Calculated properties

Task: estimate the RPBE-D3//r²SCAN+rVV10 result for WCl5 on the 2×1 Si(100) surface, each dimer half NH2- and half H-terminated, with the NH2 ends all on one side of the row (undissociated, 0.85 molecules/nm²) (remark: not checked against measurements; the gap nearly closes, so it's sensitive to the cell and method).
Answer: electronic adsorption energy ΔE_ads, exothermic negative -1.61 eV

Task: estimate the DD-PBE0 on HSE06 geometries result for a Ge–Sc defect pair (Ge_Al–Sc_Al) in AlN (charge 0, spin 1/2, about C1 symmetry, nucleus: Al with 4 N at 1.87 to 1.90 Å, 3.17 Å from the atom with the most spin) (remark: this charge is never the stable one).
Answer: quadrupole coupling constant CQ(²⁷Al) -2.19 MHz and spin density integrated over the atom's Voronoi cell 0.010 electrons